An O atom (bonded to 2 In and 1 Ga; 3.15 Å from the defect) at an O vacancy (charge 0; the missing O was bonded to 1 In and 2 Ga; nearest metals Ga at 1.5 Å, Ga at 1.7 Å, In at 2.4 Å, In at 3.2 Å and Ga at 3.6 Å) in a-InGaZnO$_{4}$ obtained at a quenching rate of 3 K ps⁻¹ was studied in HSE06 on r2SCAN geometries (remark: such values missed their lab check; a learned potential made the glass), where its ¹⁷O QCC (C_Q) equals 5.71 MHz.

Within HSE06 on r2SCAN geometries, an O atom (bonded to 1 In, 1 Ga and 1 Zn; 2.68 Å from the defect) at an O vacancy holding one H (charge +1; as H on metal; the missing O was bonded to 2 Ga and 1 Zn; nearest metals Ga at 1.8 Å, Ga at 2.1 Å, Ga at 3.2 Å, Zn at 3.4 Å and Zn at 3.4 Å) in amorphous In-Ga-Zn oxide (In:Ga:Zn = 1:1:2) (remark: such values missed their lab check; a learned potential made the glass; includes a lasting rearrangement of the glass) is found to have a ¹⁷O QCC (C_Q) of -5.67 MHz.